4H-carborundum (space group #186), C-on-Si antisite, 4H phase, 0 charge state, C_3v configuration by DFT (r2SCAN) → mean distance from C to 4 C neighbours (for the defect's C) 1.680 Å, net spin moment 0 μB